Computed values

At the r2SCAN meta-GGA level, the (101) surface of BiF3 [Pnma] shows a surface energy of 0.46 J/m².
At the r2SCAN meta-GGA level, a LaBN$_{2}$(01$\bar{1}$) slab [P$\bar{1}$] shows a surface energy of 1.18 J/m².
At the HSE06 hybrid DFT level, Rb$_{6}$Al$_{3}$H$_{4}$F$_{11}$ [P4/mmm] shows a computed band gap E$_{g}$ of 3.89 eV.
According to r2SCAN meta-GGA, the (100) surface of TlTaO3 [Fd-3m] has a surface energy of 1.12 J/m².